PET-OMat-S (machine-learned potential) run on stannite CdCu2SiTe4, vanadium at the cadmium position, 1 in 4 finished: substitutional energy = 1.33 eV
r2SCAN run on Pd3TiCa2Sb4 (C222), P_Sb center (site 1 of 3), 1 in 12 (remark: doubtful) finished: total spin moment ms of the cell = 1.388 μ_B, largest on-site spin moment = 0.490 μ_B
r2SCAN run on Ga2Ti (I4_1/amd) finished: lattice parameter a = 3.905 Å, c-axis length = 24.23 Å, volumetric mass density = 6.736 g cm⁻³, mean nearest-neighbour (NN) spacing = 2.662 Å, minimum interatomic distance = 2.633 Å; vs experiment: a = 3.929 Å (HfGa2 type)
HSE06 run on ZnCdS2 (I-4m2), Te_S center (next to 2 Cd and 2 Zn), 1 in 16 finished: substitutional energy = 0.92 eV